First-principles data

| Crystal | Symmetry | System | Method | Remark | Result |
|---|---|---|---|---|---|
| CaCu3Zn2 | Cmmm, No. 65 | -1.5% uniaxial strain along [100] | PW91 | - | elastic strain energy 1.175 meV per atom; uniaxial stress (tension positive) -1.521 GPa |
| TiSiO4 | Pmma | +1.5% biaxial strain in the (001) plane | PBE | - | elastic strain energy 2.511 meV per atom; mean in-plane normal stress in the tension-positive convention 1.306 GPa |
| LaY2LuO6 | P3m1 | +3% uniaxial strain along [0001] | SevenNet-0+D3(BJ) (machine-learned potential) | - | elastic strain energy 4.064 meV per atom; uniaxial stress (tension positive) 3.124 GPa |
| GePbSSe | Pm, No. 6 | -2.4% biaxial strain in the (001) plane | rev-vdW-DF2 | - | elastic strain energy 9.778 meV per atom; mean in-plane normal stress in the tension-positive convention -2.617 GPa |
| MnP-type PtGe | Pnma | +1% uniaxial strain along [010] | PET-OMAD-S (machine-learned potential) | - | elastic strain energy 0.376 meV per atom; uniaxial stress (tension positive) 0.791 GPa |
| stannous oxide | - | two-dimensional crystal, +0.5% biaxial strain in its plane | LDA | - | elastic strain energy 0.144 meV per atom; mean normal membrane stress (tension positive) 0.249 N/m |
| GaIn2P3 | I-4m2, No. 119 | -1% biaxial strain in the (001) plane | PBEsol | - | elastic strain energy 1.577 meV per atom; mean in-plane normal stress in the tension-positive convention -1.048 GPa |
| thorium digermanide | I4_1/amd, No. 141 | -1.5% biaxial strain in the (001) plane | SevenNet-0 (machine-learned potential) | - | elastic strain energy 3.649 meV per atom; mean in-plane normal stress in the tension-positive convention -1.740 GPa |
| ordered Ga0.75Al0.25N | P-43m, No. 215 | +0.8% biaxial strain in the (001) plane | PET-MAD-S 1.6+D3(BJ) (machine-learned potential) | - | elastic strain energy 1.235 meV per atom; mean in-plane normal stress in the tension-positive convention 2.186 GPa |
| ordered In0.375Ga0.5Al0.125As | Pm, No. 6 | +2% biaxial strain in the (001) plane | PET-OMat-S (machine-learned potential) | - | elastic strain energy 6.966 meV per atom; mean in-plane normal stress in the tension-positive convention 2.137 GPa |
| ordered Ge0.2Si0.8 | R-3m, No. 166 | +1.5% uniaxial strain along [1-100] | GFN1-xTB (tight binding) | - | elastic strain energy 1.829 meV per atom; uniaxial stress (tension positive) 1.733 GPa |
| Cd2MgTe3 | P3m1, No. 156 | +2.4% uniaxial strain along [11-20] | MACE-MPA-0 (machine-learned potential) | - | elastic strain energy 2.050 meV per atom; uniaxial stress (tension positive) 0.758 GPa |
| BrCs2I5Sn | I4mm, No. 107 | +1.2% biaxial strain in the (001) plane | PBEsol | - | elastic strain energy 0.433 meV per atom; mean in-plane normal stress in the tension-positive convention 0.158 GPa |
| Hf2Se6Ti | - | two-dimensional crystal, -1% uniaxial strain in its plane, at right angles to a shortest lattice vector | PET-OMat-S (machine-learned potential) | - | elastic strain energy 0.745 meV per atom; in-plane uniaxial stress (+ tensile, − compressive) -0.616 N/m |
| ordered In0.25Ga0.25Sc0.5N | R3m, No. 160 | +3% biaxial strain in the (0001) plane | CHGNet 0.3.0 (machine-learned potential) | - | elastic strain energy 12.28 meV per atom; mean in-plane normal stress in the tension-positive convention 4.424 GPa |
| CoFe | R-3m, No. 166 | +1.5% uniaxial strain along [0001] | MEAM (force field) | - | elastic strain energy 9.709 meV per atom; uniaxial stress (tension positive) 11.53 GPa |
| CuLiO | I4/mmm, No. 139 | +2.25% shear strain between [110] and [001] | rigid-ion Morse (force field) | - | elastic strain energy -0.072 meV per atom; shearing stress (τ) -0.088 GPa |
| Au2AsPO8 | C2 | +1% biaxial strain in the (001) plane | PBE | - | elastic strain energy 0.285 meV per atom; mean in-plane normal stress in the tension-positive convention 0.509 GPa |
| NiAs-type barium monoxide | - | +1% biaxial strain in the (0001) plane, other dimensions held | PBE | - | elastic strain energy 1.795 meV per atom; mean in-plane normal stress in the tension-positive convention 1.595 GPa |
| ordered W0.5Mo0.5N | Pmm2, No. 25 | +3% biaxial strain in the (001) plane | PET-OMAD-S (machine-learned potential) | - | elastic strain energy 33.62 meV per atom; mean in-plane normal stress in the tension-positive convention 17.98 GPa |
| ordered MoS0.5Se1.5 | P-3m1, No. 164 | +1.5% biaxial strain in the (0001) plane | SevenNet-l3i5+D3(BJ) (machine-learned potential) | - | elastic strain energy 5.597 meV per atom; mean in-plane normal stress in the tension-positive convention 2.988 GPa |
| ordered W0.25Mo0.75Se2 | P-6m2, No. 187 | +3% shear strain between [0001] and [11-20] | r2SCAN+D3(BJ) | - | elastic strain energy 0.938 meV per atom; shearing stress (τ) 0.469 GPa |
| Cr2O3 | R-3c | +1% biaxial strain in the (11-20) plane | rigid-ion Morse (force field) | - | elastic strain energy 2.385 meV per atom; mean in-plane normal stress in the tension-positive convention 3.833 GPa |
| GeHfO6Zn2 | R3, No. 146 | +0.8% biaxial strain in the (0001) plane | PBEsol | - | elastic strain energy 1.395 meV per atom; mean in-plane normal stress in the tension-positive convention 2.960 GPa |
| ordered WS0.5Se1.5 | - | two-dimensional crystal, +1% uniaxial strain in its plane, at right angles to a shortest lattice vector | Stillinger-Weber (force field) | - | elastic strain energy 1.189 meV per atom; in-plane uniaxial stress (+ tensile, − compressive) 1.234 N/m |
| BaSb2 | P21/m | +3% uniaxial strain along [010] | PBE | - | elastic strain energy 5.130 meV per atom; uniaxial stress (tension positive) 1.446 GPa |
| GeO7Sc2Si | Cm, No. 8 | +2.4% biaxial strain in the (010) plane | rigid-ion Morse (force field) | - | elastic strain energy 9.204 meV per atom; mean in-plane normal stress in the tension-positive convention 5.022 GPa |
| ordered Mg0.5Cd0.5Al2O4 | F-43m, No. 216 | -1.5% biaxial strain in the (001) plane | SevenNet-0 (machine-learned potential) | - | elastic strain energy 2.626 meV per atom; mean in-plane normal stress in the tension-positive convention -2.748 GPa |
| PdPtSi2 | Pmc2_1, No. 26 | +1% biaxial strain in the (001) plane | PET-OMat-S (machine-learned potential) | - | elastic strain energy 2.073 meV per atom; mean in-plane normal stress in the tension-positive convention 2.059 GPa |
| ordered In0.25Ga0.75As0.75Sb0.25 | Cm, No. 8 | +4.5% uniaxial strain along [001] | LDA | - | elastic strain energy 14.17 meV per atom; uniaxial stress (tension positive) 3.944 GPa |
| NiPdPtRu3 | Pmm2, No. 25 | +1% biaxial strain in the (001) plane | CHGNet 0.3.0 (machine-learned potential) | - | elastic strain energy 2.514 meV per atom; mean in-plane normal stress in the tension-positive convention 2.891 GPa |
| ordered Mg0.25Cd0.5Zn0.25Te | Cm, No. 8 | +2% biaxial strain in the (001) plane, other dimensions held | PBE | doubtful | elastic strain energy 6.250 meV per atom |